Ru<sub>2</sub>RhNi (space group No. 47) was studied in PET-OMat-S (machine-learned potential), where its E<sub>form</sub> equals 0.12 eV/atom.
Mn3GaN (space group Pm-3m) (+0.8% biaxial strain in the (001) plane) was studied in DFT-PBEsol, where its ρ<sub>calc</sub> equals 7.884 g/cc, its mean distance to the closest neighbouring atom equals 2.021 Å, its minimum first-shell distance around N equals 1.855 Å, its longest N–X distance (X = first-shell neighbor) equals 1.878 Å and its lattice strain perpendicular to the (001) planes equals -0.407 %.
α-Ta2C (space group P-3m1) (+1% biaxial strain in the (0001) plane) was studied in PET-OMat-S (machine-learned potential), where its energy difference ΔE with respect to the unstrained lattice equals 3.819 meV atom⁻¹ and its mean in-plane stress σ<sub>∥</sub> (positive = tensile) equals 4.302 GPa.
wurtzite ZnO (space group P63mc) (+3% shear strain between [11-20] and [0001]) was studied in PET-MAD-S 1.6 (machine-learned potential), where its energy difference ΔE with respect to the unstrained lattice equals 1.256 meV atom⁻¹ and its shear stress σ<sub>s</sub> equals 1.131 GPa.
NbReS<sub>3</sub>Se (space group No. 156) was studied in PBE+D3(BJ), where its E<sub>form</sub> equals -0.72 eV/atom.
KCO2 (space group Pbam) was studied in DFT-PBE, where its longest O–X distance (X = first-shell neighbor) equals 1.269 Å.
NiCo<sub>3</sub>Si<sub>8</sub> (space group No. 65) (+1.6% biaxial strain in the (010) plane) was studied in DFT-PBE, where its unit cell dimension a equals 7.705 Å, its cell length b equals 10.55 Å, its c lattice constant equals 3.857 Å, its ρ<sub>calc</sub> equals 4.875 g/cc, its mean distance to the closest neighbouring atom equals 2.323 Å and its minimum first-shell distance around Co equals 2.317 Å.
Within DFT-PBEsol, PbCdTe2 (space group P3m1) is found to have an E<sub>form</sub> of -0.22 eV/atom.
vacancy-ordered double perovskite cesium hexachloroplumbate(IV) was studied in DFT-PBE (remark: doubtful), where its harmonic average of the effective mass of holes over crystal directions equals 2.114 m_e.
Within DFT-PBE, hafnium orthosilicate (space group No. 65) (+0.75% uniaxial strain along [001]) is found to have a lowest optical phonon frequency at Γ (imaginary shown as negative) of 152.6 cm⁻¹.
SiAl<sub>5</sub> (space group No. 12) was studied in DFT-PBEsol (remark: doubtful), where its N(E) within ~0.2 eV of E<sub>F</sub> equals 0.380 states/eV per atom.
yttrium oxychloride (space group No. 129) (on the lattice of CeOCl) was studied in MACE-MPA-0 (machine-learned potential), where its lowest optical phonon frequency at Γ (imaginary shown as negative) equals -36.75 cm⁻¹.